tantalum disilicide (TaSi₂) (space group P6₂22, #180), freestanding [101̄0]-oriented nanowire, 0.97 nm in diameter,, 42 atoms per unit cell, composition Ta₁₄Si₂₈, T = 300 K, transport along the wire axis; PBEsol on rescaled r²SCAN geometries (remark: not checked against measurements; partly reconstructed from the ideal cut); ballistic conductance (Fermi level shifted by -0.2 eV) 2.60 G₀; ballistic conductance (Fermi level shifted by -0.1 eV) 2.17 G₀; ballistic conductance (Fermi level shifted by +0.1 eV) 3.33 G₀; ballistic conductance (Fermi level shifted by +0.2 eV) 2.48 G₀
Al-Hf compound Al₃Hf (space group I4/mmm, #139), freestanding [001]-oriented nanowire, 0.94 nm in diameter,, tI8 D0₂₂ lattice, 36 atoms per period, as Al₂₇Hf₉, at 300 K, current parallel to the wire; PBEsol + non-self-consistent spin-orbit coupling on rescaled r²SCAN geometries (remark: not checked against measurements; partly reconstructed from the ideal cut; a lower structure may have been missed); ballistic conductance 2.05 G₀; ballistic conductance per cross-sectional area 0.230 ×10¹⁵ S/m²; ratio to the bulk's ballistic conductance per area 0.489; ratio to the bulk's conductivity (at the same constant relaxation time) 0.136
Al3Zr (space group I4/mmm), free-standing 1.15 nm diameter [100] nanowire, D023 structure, 24 atoms per repeat, as Al18Zr6, 300 K, current along the wire; RPBE on rescaled r²SCAN geometries (remark: not checked against measurements; functionals differ widely on its moments); ballistic conductance (Fermi level shifted by -0.2 eV) 4.19 G₀; ballistic conductance (Fermi level shifted by -0.1 eV) 2.85 G₀; ballistic conductance (Fermi level shifted by +0.1 eV) 4.02 G₀; ballistic conductance (Fermi level shifted by +0.2 eV) 4.48 G₀
platinum dialuminide (PtAl₂) (space group Fm3̄m, #225), freestanding [110]-oriented nanowire, 1.05 nm in diameter,, 21 atoms per unit cell, composition Al₁₄Pt₇, T = 300 K, transport along the wire axis; PBEsol on rescaled r²SCAN geometries (remark: not checked against measurements; partly reconstructed from the ideal cut); ballistic conductance (Fermi level shifted by -0.2 eV) 5.81 G₀; ballistic conductance (Fermi level shifted by -0.1 eV) 6.10 G₀; ballistic conductance (Fermi level shifted by +0.1 eV) 6.60 G₀; ballistic conductance (Fermi level shifted by +0.2 eV) 5.38 G₀